When the reaction Ru(EtCp)(dmpd)* → Ru(cyclo[C(CH2CH3)CCHCHCH])(dmpd)* + H* on Ru(10-15) precovered with 5.9 NH per nm² (1.69 nm² cell, dmpd: 2,4-dimethylpentadienyl) is calculated with r2SCAN+rVV10//rev-vdW-DF2 (remark: the same calculation in rev-vdW-DF2 missed its lab check on clean surfaces' barriers; the layer rearranges into a higher form than its reference, and a lower one may exist; the search may have missed a lower arrangement of the layer), the transition-state energy relative to the adsorbed reactant is 0.91 eV and the apparent activation barrier, referenced to the gas-phase reactant is -1.47 eV. When AlCl3I* → AlCl3* + I*, Al/Cu-terminated θ-CuAl2(101) is calculated with RPBE//rev-vdW-DF2, the transition-state energy relative to the adsorbed reactant is 0.00 eV.